First-principles data

compound	symmetry	system	theory	remark	result
VIrSi	F-43m	-	PBEsol	without LO-TO splitting	ω<sub>max</sub>(Γ) 318 cm^-1
ordered Cd<sub>0.5</sub>Hg<sub>0.5</sub>I<sub>2</sub>	P-4m2	-2.25% biaxial strain in the (001) plane, other dimensions held	PBE+D3(BJ)	-	energy difference ΔE with respect to the unstrained lattice 5.088 meV/atom; avg. in-plane stress (+ = tension) -0.883 GPa
Fe2PdNi	P4/mmm	+3% biaxial strain in the (001) plane	MACE-MPA-0 (machine-learned potential)	-	V/N 13.1 Å³/atom
GeBiSbS4	R3m	-	optB88-vdW	-	calculated band gap 0.57 eV